Simulation summary

We ran r²SCAN ΔSCF on HSE06 geometries on an O atom (bonded to 4 Hf at 2.07 to 2.78 Å; 4.7 Å from the defect's centre; 4.0 Å into the amorphous HfO2 from the interface) at an O vacancy (charge +2; 0.4 Å into the amorphous HfO2 from the interface) in a stack of a-HfO2/a-In3GaZn2O8 stack (remark: atoms' shifts narrowly missed their lab check; one small model of the interface; includes a wider rearrangement of the stack; atoms move off their sites) and found that its core-level shift (CLS) of O 1s from its mean binding energy inside the pristine (defect-free) amorphous HfO2 is 0.44 eV.
When the point defect Ir_Ti in TiSi2 (Fddd) (chemical-potential range limited by precipitation of the pure elements or by vacancies forming spontaneously, without other compounds as competing phases) is calculated with optB86b-vdW on r²SCAN geometries (remark: not checked against measurements), the dissolution energy of Ir from bulk Ir (Ti-rich) is 0.75 eV and the dissolution energy of Ir from bulk Ir (Si-rich) is -0.90 eV.
We ran DD-PBE0 on HSE06 geometries on the point defect Rh_Hf in monoclinic HfO2 (charge -2, spin 1/2, about C1 symmetry, nucleus: Rh with 5 O at 2.02 to 2.20 Å, part of the defect and with the most spin) (remark: transition-metal guests' couplings missed their lab check; the orbital term is left out, and may be large) and found that its isotropic ¹⁰³Rh hyperfine coupling a is 39.9 MHz and its anisotropic ¹⁰³Rh hyperfine constant b (A∥ = a + 2b) is -24.5 MHz.
When the reactant complex of the gas-phase abstraction Rh(MeCp)(chd) + CH3 → Rh(cyclo[C(CH2)CHCHCHCH])(chd) + CH4 (doublet; chd: 1,3-cyclohexadiene) is calculated with PBE0-D3(BJ)//ωB97X-D3(BJ) (remark: not checked against measurements), the H_rel (298 K, separated reactants as zero) is -3.1 kJ mol⁻¹.
We ran LDA + Kubo-Greenwood on PBEsol geometries on randomly placed Cu atoms on Ru sites in Ru (P63/mmc) (6.2 per 100 lattice sites, atoms at rest, averaged over directions) and found that its residual electrical resistivity is 26.2 μΩ·cm and its residual resistivity per unit defect concentration is 4.2 μΩ cm per % of sites.
We ran DD-PBE0 on HSE06 geometries on the Al_La–v_O center in hexagonal La2O3 (P-3m1) (charge -2, spin 1, on the O site with 4 La at a mean 2.39 Å, about C1 symmetry, nucleus: Al with 3 O at 1.83 to 1.86 Å, part of the defect, 3.91 Å from the atom with the most spin) (remark: the ground state is unsure; probably depends on the cell's size; the isotropic part lacks core polarization) and found that its isotropic component of the aluminum-27 hyperfine interaction is 4.89 MHz and its ²⁷Al dipolar hyperfine coupling b (A_∥ = a_iso + 2b) is -0.28 MHz.
We ran DD-PBE0 on HSE06 geometries on Li on Mg's site next to N on O's site in MgO (Fm-3m) (charge 0, spin 1, about C2v symmetry, nucleus: O with 5 Mg at 2.06 to 2.09 Å and 1 Li at 2.16 Å, 2.98 Å from the atom with the most spin, mean of 4 alike) and found that its ¹⁷O A_iso is -2.94 MHz, its electron–nuclear dipolar coupling constant T for ¹⁷O (A∥ = A_iso + 2T) is -2.62 MHz, its e²qQ/h for ¹⁷O is -0.45 MHz and its atomic spin population (Voronoi partitioning) is 0.026 electrons.
We ran r²SCAN-D4/SMD//B3LYP-D4 on HF2⁻-mediated Si–O bond scission in the SiO2 model cluster Si(OSiH3)(OH)2-OSiH3 in water (microsolvated by 6 extra waters, 1 mol/L etchant, associative route) (remark: this method missed its lab check) and found that its activation free energy at 25 °C (largest rise from the reactants or any earlier minimum) is 35.1 kJ mol⁻¹ and its log10 k (Eyring, per bond, k in s⁻¹, 25 °C, 1 M etchant) is 6.6.